{"compound": "tetragonal TiRu2O6", "space_group": "#136", "method": "r²SCAN+U", "mass density [g cm⁻³]": 6.00, "energy above the lowest-energy combination of other phases [meV atom⁻¹]": 26}
{"compound": "tetragonal Co12Pt4N3", "space_group": "#139", "method": "r2SCAN meta-GGA", "mass density [g cm⁻³]": 12.08, "energy above the lowest-energy combination of other phases [meV atom⁻¹]": 70, "cohesive energy per atom [eV atom⁻¹]": 4.97, "DOS at E_F [per eV per atom]": 0.60}
{"compound": "orthorhombic MgTa2O4", "space_group": "#60", "system": "no spin", "method": "r2SCAN meta-GGA", "mass density [g cm⁻³]": 9.62, "cohesive energy per atom [eV atom⁻¹]": 6.86}
{"compound": "Ni3In2Bi5", "space_group": "P2/m", "method": "r²SCAN+rVV10", "mass density [g cm⁻³]": 9.57, "energy above the lowest-energy combination of other phases [meV atom⁻¹]": 32, "cohesive energy per atom [eV atom⁻¹]": 3.33, "DOS at E_F [per eV per atom]": 0.36}
{"compound": "Y2Sc2ZrP3", "space_group": "P-1", "method": "r²SCAN+rVV10", "mass density [g cm⁻³]": 4.18, "energy above the lowest-energy combination of other phases [meV atom⁻¹]": 90, "cohesive energy per atom [eV atom⁻¹]": 5.53, "DOS at E_F [per eV per atom]": 0.37}
{"compound": "monoclinic Cu2NiO3", "space_group": "#15", "method": "r²SCAN+U", "mass density [g cm⁻³]": 6.69, "energy above the lowest-energy combination of other phases [meV atom⁻¹]": 57}
{"compound": "cubic Ga2B", "space_group": "#204", "method": "r2SCAN meta-GGA", "mass density [g cm⁻³]": 5.16, "energy above the lowest-energy combination of other phases [meV atom⁻¹]": 232, "cohesive energy per atom [eV atom⁻¹]": 3.72, "DOS at E_F [per eV per atom]": 0.34}
{"compound": "monoclinic CrSi3", "space_group": "#12", "method": "r2SCAN meta-GGA", "mass density [g cm⁻³]": 4.16, "energy above the lowest-energy combination of other phases [meV atom⁻¹]": 104, "cohesive energy per atom [eV atom⁻¹]": 4.47, "DOS at E_F [per eV per atom]": 0.11}
{"compound": "monoclinic Sc2NiCu", "space_group": "#11", "method": "r2SCAN meta-GGA", "mass density [g cm⁻³]": 5.19, "energy above the lowest-energy combination of other phases [meV atom⁻¹]": 13, "cohesive energy per atom [eV atom⁻¹]": 4.51, "DOS at E_F [per eV per atom]": 0.66}
{"compound": "triclinic Sn2GeO4", "space_group": "#2", "method": "r²SCAN+rVV10", "mass density [g cm⁻³]": 5.86, "energy above the lowest-energy combination of other phases [meV atom⁻¹]": 54, "cohesive energy per atom [eV atom⁻¹]": 4.82}
{"compound": "orthorhombic YMo2N3", "space_group": "#63", "method": "r2SCAN meta-GGA", "mass density [g cm⁻³]": 7.09, "energy above the lowest-energy combination of other phases [meV atom⁻¹]": 354, "cohesive energy per atom [eV atom⁻¹]": 5.66, "DOS at E_F [per eV per atom]": 0.34}
{"compound": "tetragonal Ra2PtO2", "space_group": "#139", "method": "r2SCAN meta-GGA", "mass density [g cm⁻³]": 10.23, "cohesive energy per atom [eV atom⁻¹]": 4.86}
{"compound": "GaAlO3", "space_group": "R3m", "method": "r2SCAN meta-GGA", "mass density [g cm⁻³]": 5.06, "cohesive energy per atom [eV atom⁻¹]": 5.64}
{"compound": "monoclinic LaZnO2", "space_group": "#12", "method": "r2SCAN meta-GGA", "mass density [g cm⁻³]": 5.75, "energy above the lowest-energy combination of other phases [meV atom⁻¹]": 65, "cohesive energy per atom [eV atom⁻¹]": 5.42}
{"compound": "hexagonal VCoB4", "space_group": "#191", "method": "r2SCAN meta-GGA", "mass density [g cm⁻³]": 5.69, "energy above the lowest-energy combination of other phases [meV atom⁻¹]": 120, "cohesive energy per atom [eV atom⁻¹]": 6.07, "DOS at E_F [per eV per atom]": 0.23}
{"compound": "trigonal CuCoSc2O5", "space_group": "#156", "method": "r²SCAN+U", "mass density [g cm⁻³]": 4.60, "energy above the lowest-energy combination of other phases [meV atom⁻¹]": 117}